Computed values

Calculations on the NbTa6(100) surface (C2/m) (15.4-Å-thick slab) with DFT-r2SCAN yield an average nearest-neighbor distance ⟨d_NN⟩ of 2.790 Å, a film thickness (nucleus to nucleus) of 14.15 Å and a shortest interatomic distance of 2.646 Å.